Crystal, Space group, Case, Functional, Remark, Result
gaseous BH2(vinyl), -, name: vinylborane, ωB97X-D3(BJ), -, Hirshfeld charge on B 0.15 e; partial charge (Hirshfeld) per terminal H on the central B -0.06 e; net charge on the vinyl ligand from Hirshfeld population analysis -0.04 e
Si–O bond cleavage in SiF3-OPO(OH)2 (a cluster model of phosphosilicate glass) by HF in aqueous solution, -, "with 3 extra explicit water molecules and 1 M etchant, via an associative route", ωB97M-V/SMD//B3LYP-D4, this method missed its lab check; the change with temperature is unreliable, Gibbs free energy barrier at 80 °C (largest rise from the reactants or any preceding minimum) 39.9 kJ/mol; base-10 logarithm of the per-bond Eyring rate in s⁻¹ at 80 °C and an etchant concentration of 1 mol L⁻¹ 7.0
gas-phase dissociation MgCp → Mg + Cp, -, -, PBE0-D3(BJ)//ωB97X-D3(BJ), not checked against measurements, bond dissociation energy at 0 K 2.00 eV
α-quartz SiO2, P3221, "As on Si's site next to C on O's site, charge -1, atom: As with 1 C at 1.79 Å and 2 O at 1.85 to 1.89 Å, part of the defect", PBEsol ΔSCF on r2SCAN geometries, such values missed their lab check, As 3d core-level binding energy shift relative to substitutional As on the Si site in charge state +1 -5.97 eV
"hydroxylated monoclinic HfO2(-111) with 2.3 terminal and 2.3 bridging OH per nm², after adsorption of 6.1 HF per nm²", -, "removal of one surface atom as HfF4(g), 1.31 nm² slab cell", RPBE//r2SCAN+rVV10, "not checked against measurements; a rebuilt layer, which a real surface needn't reach; an upper bound", "minimum removal energy over the sites sampled, any ligands coming from the surface 3.46 eV"
4H-SiC, P63mc, "Fe_i center, 4H polytype, charge +1, spin 3/2, about C3v symmetry, nucleus: Si with 4 C at 1.81 to 2.01 Å and 1 Fe at 2.15 Å, 2.15 Å from the atom with the most spin, mean of 3 alike", HSE06 hybrid DFT, the isotropic part lacks core polarization, smallest-magnitude principal value of the ²⁹Si hyperfine tensor 6.54 MHz; ²⁹Si principal hyperfine coupling constant (intermediate in magnitude) 7.94 MHz; ²⁹Si HF tensor principal value A_ii (largest in magnitude) 8.55 MHz
PO adsorbed on the Co/Si-terminated CoSi(100) surface, -, -, r2SCAN+rVV10//rev-vdW-DF2, the same calculation in rev-vdW-DF2 missed its lab check; the energy of spin polarization is rev-vdW-DF2's; the slab's lower magnetic state isn't used, "formation energy E_f with respect to gaseous H2O, PH3 and H2 -1.28 eV"
EtNH2 adsorbed on bare W(110), -, 0.88 intact molecules per nm², vdW-DF2, -, length of the shortest adsorbate-to-surface N-W bond 2.37 Å